Simulation summary

Compound	Space group	Theory	Result
Sc(IO₃)₃	R3̄	r2SCAN+rVV10	scandium phonon band centre 272 cm⁻¹; iodine phonon band centre 195 cm⁻¹; oxygen phonon band centre 420 cm⁻¹
LaIrGe	I4₁md	PBEsol + spin-orbit coupling	plasma frequency along the a axis 2.2 eV; plasma energy along the c axis 2.5 eV